Simulation summary

[r2SCAN meta-GGA] BN (F-43m), substitutional Si solute on the B site at a coherent (111) twin boundary, twinned by rotation, not reflection, net charge +1 (remark: not checked against measurements): dopant segregation energy at the site closest to the fault plane, taken from the side of the polar fault with the lower dopant energy, negative values meaning segregation is favored = -0.032 eV, dopant segregation energy at the most favorable site near the fault, taken from the side of the polar fault with the lower dopant energy, negative values meaning segregation is favored = -0.129 eV
[ωB97M-V//r2SCAN+rVV10] ZnEt2 adsorbed on bare bixbyite Y2O3(111), intact molecule, surface coverage 0.52 nm^-2 (remark: not checked against measurements): adsorbate binding energy Eb (more negative = stronger binding) = -1.93 eV
[ωB97M-V//ωB97X-D3(BJ)] gas-phase dissociative ionization e⁻ + HfBr(NMe2)3 → HfBr(NMe2)2 + NMe2⁺ + 2 e⁻ (remark: not checked against measurements; a ground state's spin is unsure; the ion is taken intact, though it has a lower isomer): thermochemical threshold Eth(0 K) = 13.07 eV
[HSE06-D3(BJ)//r2SCAN+rVV10] Si(100)-(2×1) surface with every surface dimer terminated by one H per atom, etch step (*O)2(*SiH)SiH + HCl(g) → (*O)2SiHCl + *SiH2 (HCl breaking the Si-Si dimer bond; O inserted in two of its back bonds), lateral cell area of 1.18 nm² (remark: not checked against measurements): E_ads before reaction (negative = bound) = -0.16 eV, reaction energy referenced to the separated reactants = -1.44 eV
[ωB97M-V//ωB97X-D3(BJ)] gas-phase GaH2⁺ production via e⁻ + GaH2(NH2) → GaH2⁺ + NH2 + 2e⁻ (remark: not checked against measurements): thermochemical threshold Eth(0 K) = 10.92 eV
[ωB97M-V//ωB97X-D3(BJ)] gas-phase dissociative ionization e⁻ + AlMe(NMe2)2 → Al(NMe2)2⁺ + CH3 + 2 e⁻ (remark: not checked against measurements): thermochemical threshold Eth(0 K) = 9.89 eV
[ωB97X-D3(BJ)] gaseous IrBr2⁺, quintet, cation of: iridium dibromide (remark: a ground state's spin is unsure): energy of zero-point vibrations = 0.041 eV
[scalar-relativistic Hartree-Fock] an isolated pair of neutral Nb and Ru atoms, lowest electronic state found, relative to the separate atoms (remark: not checked against measurements): potential energy of interaction with the atoms 0.7 Å apart = 883.7 eV, potential energy of interaction with the atoms 0.8 Å apart = 525.9 eV, potential energy of interaction with the atoms 0.9 Å apart = 308.4 eV, potential energy of interaction with the atoms 1 Å apart = 182.3 eV, potential energy of interaction with the atoms 1.1 Å apart = 109.0 eV, potential energy of interaction with the atoms 1.2 Å apart = 65.19 eV
[scalar-relativistic ωB97M-V] pair of neutral Cr and Cu atoms in vacuum, lowest potential curve found, separated-atom asymptote set to zero (remark: not checked against measurements): potential energy of interaction with the atoms 1.2 Å apart = 29.78 eV, potential energy of interaction with the atoms 1.3 Å apart = 18.78 eV, potential energy of interaction with the atoms 1.4 Å apart = 11.90 eV, potential energy of interaction with the atoms 1.5 Å apart = 7.361 eV, potential energy of interaction with the atoms 1.6 Å apart = 4.307 eV, potential energy of interaction with the atoms 1.8 Å apart = 0.853 eV
[r2SCAN + a Boltzmann size-effect model] Ca2MgPd2 (Immm), J ∥ [100] on (001), single crystal, Fuchs-Sondheimer-type diffuse surfaces with p = 0 (remark: not checked against measurements; its bulk resistivity comes from a calculation that missed its lab check): 295 K resistivity of a 5 nm-thick film = 11.9 μΩ cm, 295 K resistivity of a 10 nm-thick film = 9.16 μΩ cm, 295 K resistivity of a 20 nm-thick film = 7.67 μΩ cm
[ωB97M-V//ωB97X-D3(BJ)] gas-phase oxidative addition RhCp + H2O → RhHCp(OH) (remark: this method missed its lab check on activation energies): enthalpy of activation at 298 K (triplet pathway, from separated reactants) = 56.3 kJ mol⁻¹
[HSE06 on r2SCAN geometries] a-InZnO (In:Zn = 2:1), O atom (bonded to 4 In; 3.12 Å from the defect) at an O vacancy holding two H (charge 0; as two H on metals; the missing O was bonded to 4 In; nearest metals In at 2.1 Å, In at 2.2 Å, In at 2.7 Å, In at 3.0 Å and In at 3.5 Å) (remark: such values missed their lab check; a learned potential made the glass; the structure isn't a minimum in HSE06): C_Q(¹⁷O) = 1.95 MHz
[PBEsol on rescaled r2SCAN geometries] RuO2 (P42/mnm), one H atom captured by the Ru monovacancy, H at a site neighboring 1 O (remark: not checked against measurements; run without spin, though r2SCAN would give the crystal moments; it has a very soft mode at the vacancy, so its vibrations are rough): trapping energy of interstitial hydrogen at the vacancy (positive if trapping is favourable, including r2SCAN zero-point energy) = 1.27 eV
[transition-state theory on rev-vdW-DF2//r2SCAN+rVV10] OH-terminated amorphous HfO2 (6.7 OH nm⁻²), trimethylaluminium adsorbed, lateral cell area: 1.19 nm² (remark: not checked against measurements; one patch of a glass that a learned potential made): Arrhenius activation energy of molecular desorption at 250 °C = 1.26 eV, log10(k_des/s⁻¹) for molecular desorption at 150 °C = 4.1, log10(k_des/s⁻¹) for molecular desorption at 250 °C = 7.0, log10(k_des/s⁻¹) for molecular desorption at 350 °C = 9.0, log10(k_des/s⁻¹) for molecular desorption at 450 °C = 10.4
[r2SCAN meta-GGA] a-InZnO (In:Zn = 1:1), Zn atom (bonded to 4 O; 3.73 Å from the defect) at interstitial H (charge -1; as a hydroxyl; nearest metals Zn at 2.5 Å, Zn at 2.6 Å, Zn at 2.7 Å, In at 2.8 Å and Zn at 3.0 Å) (remark: such values missed their lab check; a learned potential made the glass; it may ionize in a larger cell; metals trap two of the electrons, and in HSE06 such forms are almost never as stable as charge +1; includes a lasting rearrangement of the glass): ⁶⁷Zn quadrupole coupling C_Q (eQV_zz/h) = 25.5 MHz, EFG tensor asymmetry = 0.81
[r2SCAN+rVV10] HfO2:Al,Ta (6.25 and 6.25 cat%, respectively) in the monoclinic P21/c phase, polar-phase (001) in-plane lattice, ε∥ = 0%, this phase in its lowest-energy epitaxial orientation, single quasirandom Hf28Al2Ta2O64 supercell (remark: not checked against measurements): shortest axis of the pseudocubic unit cell = 4.979 Å, intermediate edge length of the pseudocubic cell = 5.219 Å, longest pseudocubic lattice parameter = 5.233 Å
[PBE0-D3(BJ)//ωB97X-D3(BJ)] gas-phase dissociative ionization e⁻ + Ta(OMe)2 → Ta(OMe) + OCH3⁺ (rearranged) + 2 e⁻ (remark: not checked against measurements; a ground state's spin is unsure): thermochemical threshold Eth(0 K) = 12.62 eV
[r2SCAN + SOC] HfGeTe (P4/nmm), r2SCAN-optimized geometry: average Fermi velocity = 7.89 ×10⁵ m/s
[PBE0-D3(BJ)//ωB97X-D3(BJ)] gas-phase DEA pathway from HfF2(OH) to the fragment anion OH⁻ and its neutral counterpart HfF2 (remark: not checked against measurements; the spin-orbit correction may lower a closed shell slightly too much): thermochemical threshold Eth(0 K) = 4.02 eV
[DD-PBE0 on HSE06 geometries] beta-Si3N4 (P63/m), As on the N site, charge -3, spin 1/2, on the N site with 3 Si at a mean 1.74 Å, about C1 symmetry, nucleus: Si with 3 N at 1.86 to 1.88 Å, 2.67 Å from the atom with the most spin (remark: this charge is never the stable one): Voronoi spin population of the atom = 0.115 electrons
[ωB97M-V//r2SCAN+rVV10] bare wurtzite ZnO(10-10), ligand transfer O* + NbCl5 → O-NbCl4* + Cl*, which hands Cl to a top Zn atom (originally bonded to 3 O), 1.34 nm² cell (remark: not checked against measurements): E_ads before reaction (negative = bound) = -4.13 eV, reaction energy referenced to the separated reactants = -4.38 eV, minimum ΔE_rxn over the sites sampled (separated reactants → product) = -4.36 eV
[DFT (PBEsol)] Sr (Im-3m), r2SCAN-optimized geometry: ρ₀λ product (constant mean free path approximation) = 33.4 ×10⁻¹⁶ Ω m²
[r2SCAN+rVV10] dried amorphous SiO2, with strained, exposed Si and 1.4 free OH per nm², C atom (bonded to 2 O and C) of intact adsorbed CF3COOH, coverage 0.69 per nm² (remark: one small patch, and a learned potential made the glass; the surface is metastable, as it has a lower form; at best metastable, as a reacted form is lower): minimum C–O bond length = 1.24 Å, distance from C to its farthest bonded O neighbor = 1.27 Å, carbon–carbon bond length = 1.54 Å, Δz above the uppermost heavy atom of the adsorbate-free surface = 0.4 Å
[r2SCAN meta-GGA] low-density amorphous InGaZnO4 (5.53 g/cm³), Zn atom (bonded to 4 O; 3.82 Å from the defect) at an O vacancy (charge +2; the missing O was bonded to 2 In and 1 Zn; nearest metals Zn at 2.8 Å, In at 2.9 Å, Zn at 3.2 Å, In at 3.3 Å and Ga at 3.6 Å) (remark: not checked against measurements; a learned potential made the glass; without the cell's charged background, about 0.2 eV higher per unit of positive charge; with the core hole its sign may differ): initial-state contribution to the Zn 1s binding energy shift from the average over Zn atoms in the defect-free film = 0.34 eV, Zn 1s BE shift (initial state only, same atom, defective minus pristine) = 0.08 eV
[DD-r2SCAN] alpha-Al2O3, P on the Al site, overall spin moment 1 μB when the defect charge is -3, 0 μB when it is -4 (remark: one charge is never the lowest (negative U); an unsure charge correction; such values missed their lab check): PL FWHM (0 K, hole capture, initial charge -4) = 0.67 eV
[RPBE on rescaled rev-vdW-DF2 geometries] Sn in place of one W atom 4.4 Å below the W(110) surface (remark: the same calculation in rev-vdW-DF2 missed its lab check on pure metals): substitutional energy of Sn at the W site (reference states: crystalline α-Sn and W) = 1.91 eV
[CCSD(T)//ωB97X-D3(BJ)] homogeneous gas reaction RhH(CO)4 + SiH2 → Rh(SiH3)(CO)4 (bond insertion) (remark: the same calculation in ωB97M-V missed its lab check on transition metals' reaction enthalpies): 298 K reaction enthalpy = -269.4 kJ mol⁻¹
[optB88-vdW//rev-vdW-DF2] the reaction Mo((CH3)3CNH)(NH2)* → Mo((CH3)3CNH)(NH)* + H* on Mo/N-terminated β-Mo2N(001) (remark: the same calculation in rev-vdW-DF2 missed its lab check; the program warned about an electronic state): reaction barrier measured from the adsorbed reactant = 1.30 eV
[optB88-vdW//rev-vdW-DF2] elementary step SiClI2* → SiClI* + I* over the silicon-terminated (021) facet of C49-phase TiSi2 (axis convention a < c < b) (remark: the same calculation in rev-vdW-DF2 missed its lab check; the surface itself rearranges; an adsorbate has partly split; the barrier may be far too high, as the path may not begin at the reactant's lowest pose): reaction barrier measured from the adsorbed reactant = 0.42 eV
[HSE06 on r2SCAN geometries] a-InZnO (In:Zn = 5:1), O atom (bonded to 3 In; to 4 In without the defect; 3.26 Å from the defect) at an O vacancy holding one H (charge -1; as H on metal; the missing O was bonded to 3 In; nearest metals In at 1.9 Å, In at 2.0 Å, In at 2.4 Å, In at 2.7 Å and Zn at 4.0 Å) (remark: such values missed their lab check; a learned potential made the glass; the structure isn't a minimum in HSE06; it may ionize in a larger cell; metals trap two of the electrons, and in HSE06 such forms are almost never as stable as charge +1; the sign means little, as η is near 1): C_Q(¹⁷O) = -4.90 MHz
[r2SCAN-D4/SMD//B3LYP-D4 with no outer waters] complexation reaction [WO4]²⁻ + HF = [WO3F(OH)]²⁻ in water (remark: not checked against measurements, and ωB97M-V/SMD's mean absolute error on binding constants is 8.1 log units): log10 equilibrium constant (25 °C) = 5.5
[HSE06 on r2SCAN+rVV10 geometries] Ga2S3 analogue of monolayer α-In2Se3, fixed-cell homogeneous polarization reversal path at a biaxial strain of +2% (remark: not checked against measurements; not at this method's own saddle): switching barrier = 34.59 meV per 5-atom cell